Calculated properties

| crystal | symmetry | case | theory | remark | result |
|---|---|---|---|---|---|
| beta-Ga2Se3 | Cc | (010) surface, 17.5 Å film | PBEsol | - | ⟨d_NN⟩ 2.386 Å; distance between the top and bottom atomic planes of the slab 15.96 Å; minimum atomic pair distance r_min 2.323 Å |
| hcp Pt | P63/mmc | (11-20) surface, 4.1 Å film | PBE | - | ⟨d_NN⟩ 2.614 Å; distance between the top and bottom atomic planes of the slab 2.573 Å; minimum atomic pair distance r_min 2.573 Å |
| Pd₂Ni₃ (001) surface | C2/m | 16.4 Å slab | PBE | - | ⟨d_NN⟩ 2.509 Å; distance between the top and bottom atomic planes of the slab 14.83 Å; minimum atomic pair distance r_min 2.435 Å |
| RuAl2 | - | (10-10) film, about 15 Å thick ({211} on the underlying cubic axes), with Si for the outermost Al | PBEsol | - | ⟨d_NN⟩ 2.484 Å; thickness between the outermost atoms 13.23 Å; shortest interatomic distance between a substituted site and the remainder of the film 2.358 Å |
| HfZrO₄ (010) surface | Pmmn | 7.2 Å slab | PBEsol | - | ⟨d_NN⟩ 2.006 Å; distance between the top and bottom atomic planes of the slab 5.667 Å; minimum atomic pair distance r_min 1.981 Å |
| cubic ZrC (110) surface | - | 8.3 Å slab | PBE | - | ⟨d_NN⟩ 2.270 Å; distance between the top and bottom atomic planes of the slab 6.509 Å; minimum atomic pair distance r_min 2.213 Å |
| PbSnSeTe (112̄0) surface | R3m | 8.8 Å slab | r²SCAN | - | ⟨d_NN⟩ 2.853 Å; distance between the top and bottom atomic planes of the slab 6.838 Å; minimum atomic pair distance r_min 2.763 Å |
| NiB | Cmcm | (001) surface, 5.9 Å film | PBEsol | - | ⟨d_NN⟩ 1.920 Å; distance between the top and bottom atomic planes of the slab 4.355 Å; minimum atomic pair distance r_min 1.787 Å |
| antifluorite Mg₂Sn (110) surface | Fm3̄m | 7.1 Å slab | PBEsol | - | ⟨d_NN⟩ 2.891 Å; distance between the top and bottom atomic planes of the slab 5.190 Å; minimum atomic pair distance r_min 2.855 Å |
| CaGa2Sb2 | R-3m | (11-20) surface, 4.4 Å film | PBE | - | ⟨d_NN⟩ 2.682 Å; distance between the top and bottom atomic planes of the slab 2.667 Å; minimum atomic pair distance r_min 2.475 Å |
| ZrTiSi₄ (110) surface | F222 | 6.4 Å slab | PBE | - | ⟨d_NN⟩ 2.507 Å; distance between the top and bottom atomic planes of the slab 5.720 Å; minimum atomic pair distance r_min 2.439 Å |
| Hf₃S₄Se₂ | C2/m | two-dimensional (2D) nanosheet, 2-layer-thick film | PBE+D3(BJ) | - | ⟨d_NN⟩ 2.557 Å; thickness between the outermost atoms 9.238 Å; avg. interlayer spacing 5.946 Å |
| FeNiB₂ (010) surface | P2₁/m | 9.1 Å slab | PBEsol | doubtful | ⟨d_NN⟩ 1.919 Å; distance between the top and bottom atomic planes of the slab 7.451 Å; minimum atomic pair distance r_min 1.755 Å |
| SnGeSe₄ | P2/m | two-dimensional (2D) nanosheet, 3-layer-thick film | PBE+D3(BJ) | - | ⟨d_NN⟩ 2.615 Å; thickness between the outermost atoms 15.05 Å; avg. interlayer spacing 5.952 Å |
| WC-type VC (112̄0) surface | - | 9.8 Å slab | PBEsol | - | ⟨d_NN⟩ 2.012 Å; distance between the top and bottom atomic planes of the slab 8.155 Å; minimum atomic pair distance r_min 1.888 Å |
| InCu₃O₂ (100) surface | P2 | 13.7 Å slab | PBE | - | ⟨d_NN⟩ 1.923 Å; distance between the top and bottom atomic planes of the slab 12.11 Å; minimum atomic pair distance r_min 1.815 Å |
| HfTiO₄ (100) surface | Pmn2₁ | 5.8 Å slab | PBEsol | - | ⟨d_NN⟩ 1.838 Å; distance between the top and bottom atomic planes of the slab 5.167 Å; minimum atomic pair distance r_min 1.802 Å |
| ZrNiSi₂ (100) surface | Pmn2₁ | 7.7 Å slab | PBEsol | - | ⟨d_NN⟩ 2.409 Å; distance between the top and bottom atomic planes of the slab 6.028 Å; minimum atomic pair distance r_min 2.281 Å |
| orthorhombic GeS | Pnma | sheet, 5 layers | rev-vdW-DF2 | - | ⟨d_NN⟩ 2.451 Å; thickness between the outermost atoms 23.72 Å; avg. interlayer spacing 5.274 Å |
| Y₂Al₃As₂ | - | film with its surfaces parallel to the (001) planes, about 14 Å thick, orientation given in the ordered crystal's axes, with phosphorus in place of the outermost arsenic | PBEsol | - | ⟨d_NN⟩ 2.659 Å; thickness between the outermost atoms 11.88 Å; shortest interatomic distance between a substituted site and the remainder of the film 2.494 Å |
| W₄Mo (110) surface | C2/m | 8.5 Å slab | PBE | - | ⟨d_NN⟩ 2.618 Å; distance between the top and bottom atomic planes of the slab 7.274 Å; minimum atomic pair distance r_min 2.534 Å |
| BaSrHf2O6 | I-42m | (100) surface, 8.7 Å film | PBEsol | - | ⟨d_NN⟩ 2.118 Å; distance between the top and bottom atomic planes of the slab 7.790 Å; minimum atomic pair distance r_min 1.918 Å |
| Cu2S | P43212 | (001) surface, 10.4 Å film | r²SCAN | - | ⟨d_NN⟩ 2.229 Å; distance between the top and bottom atomic planes of the slab 9.154 Å; minimum atomic pair distance r_min 2.115 Å |
| InGaP₂ (112̄0) surface | P3m1 | 6.1 Å slab | PBE | - | ⟨d_NN⟩ 2.407 Å; distance between the top and bottom atomic planes of the slab 4.596 Å; minimum atomic pair distance r_min 2.326 Å |
| Na₂ClBr (112̄0) surface | R3̄m | 4.0 Å slab | LDA | - | ⟨d_NN⟩ 2.627 Å; distance between the top and bottom atomic planes of the slab 2.348 Å; minimum atomic pair distance r_min 2.588 Å |
| In₂GaAlP₄ (112̄0) surface | P3m1 | 4.0 Å slab | PBE | - | ⟨d_NN⟩ 2.387 Å; distance between the top and bottom atomic planes of the slab 2.709 Å; minimum atomic pair distance r_min 2.310 Å |
| MgCuSn | F-43m | (110) surface, 8.7 Å film | PBEsol | - | ⟨d_NN⟩ 2.623 Å; distance between the top and bottom atomic planes of the slab 6.636 Å; minimum atomic pair distance r_min 2.592 Å |
| C54-TiSi₂ (001) surface | - | 12.7 Å slab | PBEsol | - | ⟨d_NN⟩ 2.506 Å; distance between the top and bottom atomic planes of the slab 10.64 Å; minimum atomic pair distance r_min 2.485 Å |
| V2W3 | C2/m | (110) surface, 4.1 Å film | PBEsol | - | ⟨d_NN⟩ 2.385 Å; distance between the top and bottom atomic planes of the slab 2.878 Å; minimum atomic pair distance r_min 2.327 Å |
| cristobalite-type GeO₂ (001) surface | P4₁2₁2 | 5.5 Å slab | PBE | - | ⟨d_NN⟩ 1.732 Å; distance between the top and bottom atomic planes of the slab 5.253 Å; minimum atomic pair distance r_min 1.662 Å |
| CoNiB (010) surface | Ima2 | 9.9 Å slab | PBE | - | ⟨d_NN⟩ 2.026 Å; distance between the top and bottom atomic planes of the slab 8.991 Å; minimum atomic pair distance r_min 1.884 Å |
| Th₂Ag | - | film with its surfaces parallel to the (101) planes, approximately 9 Å thick, with Zn on the outermost Ag sites | PBEsol | - | ⟨d_NN⟩ 3.013 Å; thickness between the outermost atoms 7.109 Å; shortest interatomic distance between a substituted site and the remainder of the film 2.845 Å |